DFT results

| Compound | Case | Functional | Remark | E<sub>seg</sub> relative to a substitutional site in bulk Ru (negative if bound) [eV] |
|---|---|---|---|---|
| Sn at the Σ13 (31-40)[0001] symmetric tilt grain boundary in hcp Ru | substituting for Ru 2.2 Å from the boundary plane, one solute atom per 0.83 nm² | r2SCAN | this method missed its lab check | -0.62 |